TiO(C₆H₅NO₂)(H₂O)₄²⁺ (aq), distorted octahedral, singlet, ligand bound by 1 carboxyl O, protonated at ring N; ligand, in any protonation state: picolinate / ωB97M-V/SMD//B3LYP-D4 with no outer waters / ligand carboxyl O–Ti Wiberg bond order 0.50 / Wiberg bond order between Ti and the oxo ligand 2.07 / minimum titanium–water Wiberg bond index 0.14 / Ti–H₂O Wiberg bond order (highest value) 0.40